* NaCaTi2VSiO10 (#1): r2SCANh calculated minimum direct band gap 4.23 eV, density 3.48 g/cm^3
* NaVWO6 (#9): HSE calculated minimum direct band gap 3.96 eV
* In3Sn4P3S4 (R3m): HSE calculated minimum direct band gap 0.74 eV, calculated Eg^SOC 0.69 eV
* PbNi2I3Cl3 (#143): HSE calculated minimum direct band gap 2.76 eV